Formula & Space group & Functional & Remark & E$_{form}$ [eV/atom] \\
\hline
Mg2Zn2STe3 & Pm & DFT (PBE) & doubtful: it includes the strain energy of another functional's geometry & -0.66 \\